r2SCAN gives the Σ3 (111)[1-10] symmetric tilt grain boundary in fcc Cu (pulled along its normal at 0 K with the lateral lattice held, 12-site bicrystal 2.5 Å across at its narrowest with boundaries 12 Å apart, 450 eV cutoff, strain counted from the clean bicrystal's length, tension positive) (remark: not fully relaxed) a normal stress (at 19.5% strain) of 16.6 GPa and a normal stress (at 21% strain) of 16.8 GPa.

RPBE gives interstitial B at the Σ5 (310)[001] symmetric tilt grain boundary in bcc Mo (one B atom per 0.31 nm² of boundary, pulled along its normal at 0 K with the lateral lattice held, 52-site bicrystal 5.2 Å across at its narrowest with boundaries 13 Å apart, strain counted from the clean bicrystal's length, tension positive) (remark: not fully relaxed) a normal stress (at 16.5% strain) of 19.8 GPa and a normal stress (at 18% strain) of 18.1 GPa.

PBEsol gives the Σ3 (111)[1-10] symmetric tilt grain boundary in CsCl-type IrAl (extension normal to the interface at 0 K, in-plane cell vectors frozen, 32-site bicrystal, minimum width 4.2 Å, interfaces 14 Å apart, 450 eV kinetic energy cutoff, strain relative to the solute-free bicrystal length, tensile stress positive) (remark: not fully relaxed) a normal stress (at 17.25% strain) of 20.5 GPa and a normal stress (at 18% strain) of 20.1 GPa.

r2SCAN gives interstitial O at the Σ7 (321)[-111] symmetric tilt grain boundary in bcc W (one O atom per 0.38 nm² of boundary, pulled along its normal at 0 K with the lateral lattice held, 60-site bicrystal 5.5 Å across at its narrowest with boundaries 13 Å apart, strain counted from the clean bicrystal's length, tension positive) a normal stress (at 0% strain) of -7.4 GPa, a normal stress (at 3% strain) of 6.4 GPa, a normal stress (at 6% strain) of 17.5 GPa, a normal stress (at 9% strain) of 25.7 GPa and a normal stress (at 10.5% strain) of 28.4 GPa.

PBEsol gives Hg substituting for Al at the Σ7 (321)[-111] symmetric tilt grain boundary in fcc Al (one Hg atom per 0.30 nm² of boundary, pulled along its normal at 0 K with the lateral lattice held, 52-site bicrystal 4.9 Å across at its narrowest with boundaries 14 Å apart, strain counted from the clean bicrystal's length, tension positive) a normal stress (at 18% strain) of 8.4 GPa, a normal stress (at 19.5% strain) of 8.6 GPa and a normal stress (at 20.25% strain) of 8.7 GPa.

PBEsol gives a perfect crystal of C11b WSi2 (minimal cell that admits no slip, under tension along the (101) plane normal at 0 K, no transverse strain or shear, positive stress means tension) a normal stress (at 0% strain) of 0.4 GPa, a normal stress (at 3% strain) of 13.1 GPa, a normal stress (at 6% strain) of 23.1 GPa, a normal stress (at 9% strain) of 30.7 GPa, a normal stress (at 12% strain) of 36.1 GPa and a normal stress (at 15% strain) of 40.0 GPa.

r2SCAN gives a substitutional thorium impurity at the Σ5 (210)[001] symmetric tilt grain boundary in face-centered cubic iridium (GB doped with 1 Th per 0.17 nm², tension along z (GB normal) at 0 K, ε$_{xx}$ = ε$_{yy}$ = 0, 30-site bicrystal, min. width 3.9 Å, inter-GB distance 13 Å, ε$_{zz}$ referred to the undoped bicrystal length, σ$_{zz}$ > 0 for tension) a normal stress (at 0% strain) of -30.2 GPa, a normal stress (at 3% strain) of -12.8 GPa, a normal stress (at 6% strain) of 0.9 GPa, a normal stress (at 9% strain) of 11.3 GPa, a normal stress (at 12% strain) of 18.6 GPa and a normal stress (at 15% strain) of 23.0 GPa.

RPBE gives a perfect crystal of CsCl-type NiAl (pulled normal to (111) at 0 K with the lateral lattice held and no shear, in its smallest cell, which allows no slip, tension positive) a normal stress (at 18% strain) of 22.8 GPa, a normal stress (at 21% strain) of 23.4 GPa, a normal stress (at 24% strain) of 23.6 GPa, a normal stress (at 24.75% strain) of 23.6 GPa, a normal stress (at 25.5% strain) of 23.6 GPa and a normal stress (at 27% strain) of 23.5 GPa.

r2SCAN gives the (10-12)[1-210] symmetric tilt grain boundary in hcp Ru (pulled along its normal at 0 K with the lateral lattice held, 32-site bicrystal 2.7 Å across at its narrowest with boundaries 13 Å apart, 450 eV cutoff, strain counted from the clean bicrystal's length, tension positive) (remark: not fully relaxed) a normal stress (at 13.5% strain) of 22.0 GPa and a normal stress (at 15% strain) of 25.6 GPa.